## amorphous Ru₈₀P₂₀ with one Ru atom replaced by B, mean over sites
r2SCAN results
remark: not checked against measurements; a learned potential made the glass
E_sub with μ_B and μ_Ru set to the bulk elements: 0.18 eV

## initially bare W(110), after adsorbing 3.5 S per nm², 0.85 nm² cell
r2SCAN+rVV10 results
remark: this method missed its lab check on level shifts
work function: 4.84 eV
change in work function from the unmodified surface: -0.09 eV

## gas-phase dissociative ionization e⁻ + BCl2(OPh) → BCl(OPh) + Cl⁺ + 2 e⁻
CCSD(T)//ωB97X-D3(BJ) results
remark: not checked against measurements
thermochemical threshold at 0 K: 18.03 eV

## HfO₂, tetragonal, S.G. P42/nmc, cation sites 12.5% Y and 6.25% W, stress-free, one quasi-random Hf26Y4W2O64 cell
r2SCAN+rVV10 results
remark: the tetragonal cell is distorted, and is tetragonal only on average
ECN(O): 3.2
mean bond length of oxygen atoms: 2.123 Å